First-principles data

O vacancy near the amorphous HfO2/amorphous SiO2 interface (model 2), 1.8 Å into the amorphous HfO2 from interface 1, total charge 0, reaction: among the atoms of the O vacancy + H2, a step that breaks Hf-O, Hf-O, Hf-H, Hf-H, Hf-O and Hf-O and forms Hf-H, Hf-H, Hf-O and Hf-H by HISS (remark: one path at one site in one model; not checked against measurements) → formation energy of the initial state from the neutral site and gas-phase H2 -1.06 eV, final-state energy relative to the isolated neutral site and gas-phase H2 -1.86 eV